Calculated properties

- Al2TlKI8 [No. 148]: r2SCAN+rVV10 potassium electric field gradient (V_zz) -0.49 ×10²¹ V/m², (V_xx − V_yy)/V_zz at the K site 0.00, magnitude of the K quadrupole coupling constant 0.718 MHz, maximum potassium nuclear quadrupole resonance (NQR) frequency 0.359 MHz, thallium electric field gradient (V_zz) -0.29 ×10²¹ V/m², (V_xx − V_yy)/V_zz at the Tl site 0.00
- La6AsP2Te3 [No. 12]: r2SCAN+rVV10 number of electrons in occupied 5d states per La atom 2.0, number of electrons in occupied 4f states per La atom 0.2, mean energy of the filled lanthanum 4f states measured from the Fermi level -2.28 eV, number of electrons in occupied 4s states per As atom 1.5, mean energy of the filled arsenic 4s states measured from the Fermi level -10.52 eV, number of electrons in occupied 4p states per As atom 3.8
- PdNiSc2Sb2 [No. 6]: HSE calculated band gap E_g 0.24 eV
- Tl3LaNp2Se6 [C2/m]: r2SCAN+rVV10 shifted to the HSE06 gap RI (λ = 589 nm, ⊥ ab plane) 2.82, a-axis refractive index at 589 nm 3.23, refractive index for 589 nm light polarised parallel to the b-axis 3.23
- Mn3Hf3Ge2Si [No. 189]: r²SCAN shortest Mn–Si distance 2.47 angstrom, shortest Mn–Ge distance 2.60 angstrom, shortest Hf–Si distance 2.74 angstrom
- C22H22CuN8O4 [No. 2]: r2SCAN+rVV10 energy above the ground-state hull 243 meV/atom, atomisation energy per atom 4.95 eV atom⁻¹, volumetric mass density 1.60 g/cm^3
- Sr12RhAu6 [R-3]: r²SCAN rhodium electric field gradient (V_zz) -2.44 ×10²¹ V/m², (V_xx − V_yy)/V_zz at the Rh site 0.00
- Co8LaP5 [No. 59]: r²SCAN La 5d projected DOS at the Fermi level (states/eV per La atom) 0.22, La 4f projected DOS at the Fermi level (states/eV per La atom) 0.070, Co 3d projected DOS at the Fermi level (states/eV per Co atom) 0.56, P 3p projected DOS at the Fermi level (states/eV per P atom) 0.13
- MoCs2Cl4F2 [No. 12]: r2SCAN+U+rVV10 energy offset ΔE to the next same-spin valence band 0.21 eV
- Ni2S3 [No. 148]: r²SCAN N(E_F) 0.31 per eV per atom
- FeLuC2 [No. 38]: r²SCAN ε″ (interband, 3 eV) 11, ε″ (interband, 5 eV) 6.4
- AuHgAsS3 [No. 9]: r2SCAN+rVV10 number of electrons in occupied 5d states per Hg atom 9.9, normalized first moment of the occupied Hg 5d projected density of states about the VBM -6.87 eV, number of electrons in occupied 5d states per Au atom 9.6, normalized first moment of the occupied Au 5d projected density of states about the VBM -3.08 eV, number of electrons in occupied 4s states per As atom 1.8, normalized first moment of the occupied As 4s projected density of states about the VBM -10.56 eV
- TlRb2CsCl4 [No. 10]: r2SCAN+rVV10 heat of formation -2.00 eV atom⁻¹
- CrTlP2S7 [No. 5]: r²SCAN electron DOS mass m_de 5.0 m₀, effective density of states for electrons at T = 300 K 2.8e+20 cm^-3, energy offset of the next same-spin conduction band 0.05 eV, effective hole mass 3.9 m₀, effective hole mass for density of states calculations 2.7 m₀, effective density of states in the valence band at 300 K 1.1e+20 cm^-3
- ZrTl2Se3 [No. 11]: r2SCAN+rVV10 shifted to the HSE06 gap refractive index at 589 nm at 3° to the c axis 3.52, refractive index for 589 nm light polarised parallel to the b-axis 3.98, refractive index nearly perpendicular to (100) at a wavelength of 589 nm 4.03
- Rb5GeP3 [Pnma]: r2SCAN+rVV10 energy spacing of the two uppermost valence bands 0.00 eV